- orthorhombic Li10Rh2H7 in Pmm2: r2SCAN meta-GGA (remark: the magnetic order is undecided) max. atomic moment 0.33 μ_B, magnetization 0.00 T, absolute value of the spin polarization at E_F 0.00 %, magnetic energy difference ΔE = E_other − E_FM (lowest-energy other order) -1.5 meV per magnetic atom
- hexagonal LiMnGe in P63/mmc: r2SCAN meta-GGA max. atomic moment 3.87 μ_B, magnetization 1.00 T, absolute value of the spin polarization at E_F 21 %, magnetic energy difference ΔE = E_other − E_FM (lowest-energy other order) 62.3 meV per magnetic atom
- cubic MgTi3O6 in Ia-3: r2SCAN meta-GGA (remark: the magnetic order is undecided) max. atomic moment 0.45 μ_B, magnetization 0.20 T, absolute value of the spin polarization at E_F 89 %, magnetic energy difference ΔE = E_other − E_FM (lowest-energy other order) 1 meV per magnetic atom
- orthorhombic CoTi2Te5 in Cmcm: r2SCAN+rVV10 max. atomic moment 1.79 μ_B, magnetization 0.00 T, absolute value of the spin polarization at E_F 0.00 %, magnetic energy difference ΔE = E_other − E_FM (lowest-energy other order) -7 meV per magnetic atom